DFT results

a free-standing (010) film of 6 cation layers cut from monoclinic (P21/c) Hf0.5Zr0.5O2, Hf and Zr in alternate planes, at +3% biaxial strain, bare; r2SCAN+rVV10 (remark: not checked against measurements); in-plane normal stress of the equally strained bulk along the 5.26 Å lattice vector (positive in tension): 8.95 GPa; transverse in-plane stress in an equally strained bulk crystal (⊥ to the cell's 5.26 Å side, tension taken as positive): 7.10 GPa; bulk shear stress magnitude τ at the same strain (in-plane, along the 5.26 Å cell edge): 1.17 GPa; surface stress component parallel to the 5.26 Å lattice vector (positive = tensile): 3.80 N/m; surface stress perpendicular to the 5.26 Å cell edge (tensile positive): 8.03 N/m; absolute in-plane shear surface stress parallel to the 5.26 Å cell edge: 0.44 N/m